Simulation summary

cubic Y2O3 in Ia-3, Ge on Y's site, on the Y site with 6 O neighbours at a mean 2.28 Å, net spin 0 μB at charge -1 and 1 μB at charge -2, in a metastable form at charge -1 | HSE (remark: one vibration describes it poorly; from an extrapolated curve; such values missed their lab check) | Huang–Rhys factor S for relaxation in charge state -2 from the geometry of charge state -1: 71
IrSi in #62, Ti diffusing interstitially, axes b < a < c | optB86b-vdW on r2SCAN geometries (remark: not checked against measurements) | migration barrier E$_m$ (∥ [010]): 1.18 eV | migration energy in the (100) plane: 1.18 eV | migration barrier in all three dimensions: 1.66 eV | formation energy of the highest transition state for Ti migration, referenced to bulk Ti: 2.12 eV | E$_{int}$ − E$_{min}$, with E$_{int}$ for the true interstitial and E$_{min}$ for the lowest-energy form, on a host site: 0.32 eV | activation energy for migration as a true interstitial, with no stop on a host atom's site: 0.86 eV
model of the nitrided SiO$_2$–4H-SiC(11-20) interface, Si atom (bonded to 4 C at 1.85 to 1.96 Å; 3.0 Å from the defect's centre; 5.3 Å into the 4H-SiC from the other interface) at interstitial H (charge +1; 7.3 Å into the 4H-SiC from the interface) in a stack | HSE06 ΔSCF (remark: atoms' shifts narrowly missed their lab check; one small model of the interface; the frozen core made Si's shifts 12% too large in test molecules) | defect-induced shift in the Si 2p binding energy of the same atom: 1.07 eV
a-InGaO (In:Ga = 1:5), Ga atom (bonded to 5 O; to 4 O without the defect; 2.41 Å from the defect) at interstitial H (charge +1; as a hydroxyl; nearest metals Ga at 2.4 Å, Ga at 2.6 Å, Ga at 2.7 Å, In at 2.8 Å and In at 2.9 Å) | HSE06 on r2SCAN geometries (remark: such values missed their lab check; a learned potential made the glass; the sign means little, as η is near 1) | ⁷¹Ga QCC (C_Q): -18.0 MHz